crystal & symmetry & system & functional & remark & result \\
\hline
C5 Hf1 Nb1 Ti3 & #107 & Zr$_{\mathrm{Hf}}$ defect, 1 in 5 & HISS & - & DOS within ~0.4 eV of E$_F$ 0.144 states/eV per atom \\
Ge2 I6 Mg1 & #12 & - & r²SCAN+rVV10 & doubtful & harmonic average of the effective mass of holes over crystal directions 0.907 m₀ \\
Mo1 Nb1 S10 Ta3 & #8 & Cl$_{\mathrm{S}}$ defect (site 7 of 10), 1 in 30 & optB88-vdW & doubtful: it includes the strain energy of another functional's geometry & energy of substitution -0.56 eV \\
Mg2NbIr & F-43m & - & r2SCAN & - & electron effective mass m* 0.24 m₀ \\
Ba1 H1 Sb1 & #1 & - & r2SCAN & - & calculated largest eigenvalue gap in the neighborhood of the Fermi level 0.630 eV; calculated E$_{LUMO}$ − E$_{HOMO}$ 0.630 eV \\
Sr2TeBr2 & P-3m1 & (11-20) surface, 7.1 Å film & PBEsol & - & surface energy 0.46 J m-2 \\
MoPt2-type WPt$_2$ & - & (010) surface, 7.9 Å film & PBEsol & - & surface energy 3.28 J m-2 \\
Ba1 Pd1 Si3 & #107 & (100) surface, 4.4 Å film & LDA & - & DOS within ~0.2 eV of E$_F$ 0.556 states/eV per atom \\
As4 Br1 Ca8 Cl1 I2 & #10 & - & PET-OMat-S (machine-learned potential) & - & shear sound speed (polycrystalline) 2.262 km s⁻¹; Θ$_D$ (elastic) 241.3 K \\
Al8 C3 N4 & #166 & Br$_{\mathrm{C}}$ defect (4-fold site), 1 in 9 & PET-MAD-S 1.6 (machine-learned potential) & - & energy of substitution 0.95 eV \\
S4 Ta1 W1 & #59 & atomically thin sheet, 1 layer & r²SCAN+D3(BJ)+SOC & - & formation energy per atom -1.03 eV/atom \\
Al4Zr2C5 & C2/m & - & LDA & - & DOS within ~0.4 eV of E$_F$ 0.169 states/eV per atom \\